According to DFT-r2SCAN, Cu4NiPd in P4/mmm, tetragonal has an average QTAIM atomic volume of Ni of 11.2 Å³, an average QTAIM atomic volume of Pd of 15.5 Å³ and an average QTAIM atomic volume of Cu of 11.1 Å³. According to DFT-r2SCAN, BaIr2BAs in I4mm has a formation energy per atom of -0.68 eV atom⁻¹.